When solute Sc atoms in OsAl [Pm-3m, no. 221] (rich limits from the elemental reference phases or the onset of spontaneous vacancy formation, neglecting secondary compound phases) is calculated with PBEsol on r2SCAN geometries (remark: the same calculation in r2SCAN missed its lab check; this route is in doubt), the equilibrium activation energy for diffusion by the Os vacancy mechanism, relative to its most stable site (Os-rich limit) is 4.82 eV, the Os-rich equilibrium activation enthalpy of diffusion via V_Al, with its most stable site as the zero of energy is 6.13 eV, the Al-rich equilibrium activation enthalpy of diffusion via V_Os, with its most stable site as the zero of energy is 3.48 eV and the equilibrium activation energy for diffusion by the Al vacancy mechanism, relative to its most stable site (Al-rich limit) is 7.61 eV.